Ba2ZnI4F2 in P-4m2 was studied in r2SCAN, where its total magnetic moment per atom equals 0.00 μB per atom.

Within PBE, scheelite-type SrZnF<sub>4</sub> is found to have a total magnetic moment per atom of 0.00 μB per atom.

Li2Mn7Bi8 in P-3m1 was studied in r2SCAN+rVV10, where its total magnetic moment per atom equals 1.58 μB per atom.

Within PBE, Cs2 I6 Th1 in Fm-3m is found to have a total magnetic moment per atom of 0.00 μB per atom.